First-principles data

PET-OMat-S (machine-learned potential) predicts that the tungsten iron gold nitride WFe2AuN [P4/mmm] (remark: not the ground state) has a formation energy of 0.01 eV/atom.

PET-MAD-S 1.6 (machine-learned potential) gives the Zn-Rh compound ZnRh7 [Fm-3m] a formation energy of -0.11 eV/atom.

HSE06 hybrid DFT gives the calcium scandium oxide Ca3Sc2O6 [I4/mmm] a formation energy of -3.21 eV/atom.

WC predicts that the magnesium silver phosphide MgAg5P [P4/mmm] (remark: doubtful: it includes the strain energy of another functional's geometry) has a formation energy of 0.00 eV/atom.

HSE06+D3(BJ) gives the titanium oxide TiO3 [Cmcm] (remark: doubtful: it includes the strain energy of another functional's geometry) a formation energy of -2.21 eV/atom.

DFT (PBEsol) predicts that the potassium indium oxide KInO2 [R-3m] has a formation energy of -1.38 eV/atom.

PET-MAD-S 1.6 (machine-learned potential) gives ordered Cd0.75Zn0.25S0.25Se0.75 [P3m1] a formation energy of -0.77 eV/atom.

optB88-vdW predicts that the Mg-Ni-Cu compound Mg2NiCu3 [R-3m] has a formation energy of -0.18 eV/atom.

MACE-MPA-0 (machine-learned potential) predicts that ordered Ba0.5Sr0.5TiO3 [Imm2] has a formation energy of -3.26 eV/atom.

r2SCAN meta-GGA predicts that the calcium nickel germanide Ca2NiGe2 [C2/m] has a formation energy of -0.64 eV/atom.

LAK gives ZrSiS4 [I4_1/a] (remark: doubtful: it includes the strain energy of another functional's geometry) a formation energy of -1.08 eV/atom.

HSE06 hybrid DFT gives Cd2MgSSe2 [Cm] a formation energy of -1.00 eV/atom.

r2SCAN meta-GGA gives the Cs-Tl-Bi compound Cs4TlBi3 [Pmm2] a formation energy of -0.46 eV/atom.

SevenNet-l3i5 (machine-learned potential) gives the cobalt ruthenium nickel silicide Co3RuNi4Si4 [Cc] (remark: doubtful: it relaxed to a cell whose proportions differ from the given one's by over 8%) a formation energy of -0.51 eV/atom.

LAK gives HfPd3Si5 [Imm2] (remark: doubtful: it includes the strain energy of another functional's geometry) a formation energy of -0.06 eV/atom.

AM05 gives Ti3HfC4 [Cmmm] (remark: doubtful: it includes the strain energy of another functional's geometry) a formation energy of -0.86 eV/atom.

SOGGA11 predicts that the Mn-Ru-Zn compound MnRu2Zn [R-3m] (remark: doubtful: it includes the strain energy of another functional's geometry) has a formation energy of 0.08 eV/atom.

r2SCAN meta-GGA gives the Mo-Ga compound MoGa [I4_1/amd] a formation energy of 0.12 eV/atom.

OFR2 gives Pt2ZnSn4 [R-3m] a formation energy of -0.39 eV/atom.

DFT (PBEsol) predicts that Ba4Ga3Ge [Pmm2] has a formation energy of -0.45 eV/atom.

PET-OMat-S (machine-learned potential) predicts that InHgAsSe [R3m] has a formation energy of -0.24 eV/atom.

HSE06 hybrid DFT gives the lithium silver chloride Li3AgCl4 [R3m] a formation energy of -1.60 eV/atom.

r2SCAN meta-GGA predicts that ordered Mg0.5Zn0.5Se [P4/mmm] has a formation energy of -0.98 eV/atom.

HSE06 hybrid DFT gives HfSn3S3Se5 [P3m1] (remark: doubtful: it includes the strain energy of another functional's geometry) a formation energy of -0.69 eV/atom.

rSCAN gives the magnesium germanide Mg2Ge3 [C2/m] a formation energy of 0.09 eV/atom.

optPBE-vdW gives the Ti-Fe-Pd compound Ti2FePd9 [P4/mmm] (remark: doubtful: it includes the strain energy of another functional's geometry) a formation energy of -0.43 eV/atom.

r²SCAN+rVV10 gives the Ta-Ir-Al compound Ta2Ir2Al [P4/mbm] (remark: doubtful: it includes the strain energy of another functional's geometry) a formation energy of -0.51 eV/atom.

DFT (PBEsol) predicts that InZnAsSe [R3m] has a formation energy of -0.38 eV/atom.

PET-OMat-S (machine-learned potential) predicts that GeAs2S2Te2 [Pmm2] has a formation energy of 0.04 eV/atom.

SevenNet-l3i5 (machine-learned potential) gives the lutetium manganese iridium arsenide Lu2MnIr4As3 [P-4m2] (remark: not the ground state; doubtful: it relaxed to a cell whose proportions differ from the given one's by over 8%) a formation energy of -0.67 eV/atom.

HSE06 hybrid DFT gives Y4Si5Ge3 [C2] a formation energy of -0.55 eV/atom.

DFT (PBEsol) predicts that the La-Pt-Cu-Ga compound LaPt4CuGa2 [C2/m] (remark: doubtful: it relaxed to a cell whose proportions differ from the given one's by over 8%) has a formation energy of -0.70 eV/atom.